Simulation summary

We ran SevenNet-l3i5 (machine-learned potential) on Zr3Mg (Pmmn, orthorhombic) and found that its frequency of the lowest Γ-point optical mode (negative values denote imaginary frequencies) is 38.45 cm^-1.
We ran hybrid DFT (HSE06) on CuMoFr2I6 (Fm-3m, cubic) (remark: not the ground state) and found that its frequency of the lowest Γ-point optical mode (negative values denote imaginary frequencies) is -45.60 cm^-1.
When Bi2CaO4 (R-3m, rhombohedral) (at the lattice parameters of SrBi2O4) is calculated with r²SCAN+rVV10, the frequency of the lowest Γ-point optical mode (negative values denote imaginary frequencies) is 45.34 cm^-1.
We ran PET-MAD-S 1.6 (machine-learned potential) on SnAuBa (P6_3/mmc, hexagonal) ((11-20) in-plane biaxial strain of +0.75%) and found that its frequency of the lowest Γ-point optical mode (negative values denote imaginary frequencies) is 42.83 cm^-1.